Simulation summary

## Hf$_{2}$S$_{2}$SeTe (space group Pm, no. 6)
HSE06+D3(BJ) results
calculated electronic band gap: 0.49 eV

## 1T-HfTe2 (space group P-3m1), Mg substituting for Hf, 1 in 9
rVV10 results
substitution energy E$_{sub}$: 1.22 eV

## K2HgSnSe4 (space group I-42m), neutral Hg vacancy, 32-atom cell
DFT-HSE06 results
calculated width of the largest electronic gap close to E$_{F}$: 1.524 eV
calculated highest occupied to lowest unoccupied eigenvalue gap: 0.779 eV
total spin magnetic moment of the cell: 2 Bohr magnetons
highest spin moment of any atom: 0.338 Bohr magnetons
lab value: undoped K2HgSnSe4 (tetragonal): band gap 2.01 eV

## ZnNbF6 (space group P312), neutral H interstitial, 24-atom cell, from the pure elements
AM05 results
remark: doubtful: it includes the strain energy of another functional's geometry
ΔE$_{f}$: 0.60 eV

## CoI3 (space group R-3), sheet, 1 layer
DFT-r2SCAN results
direction-averaged hole mass m$_{h}$ (harmonic mean): 0.730 m_e

## Sr2SiGeH12 (space group R-3m)
PET-OMAD-S (machine-learned potential) results
formation energy: -0.17 eV per atom

## Hf$_{2}$ZrC$_{3}$ (space group I4/mmm, no. 139), (110) slab, film 4.6 angstroms in thickness
DFT (LDA) results
remark: doubtful
electron work function: 3.18 eV

## BaNb2O6 (space group Pbam), Pb substituting for Nb, 1 in 8
DFT-r2SCAN results
unit-cell edge length a: 6.155 Å
cell length b: 10.53 Å
c: 3.935 Å
⟨d$_{NN}$⟩ (dopant site, 6-fold coordination): 2.153 Å
relative variation of the volume per atom: 1.966 %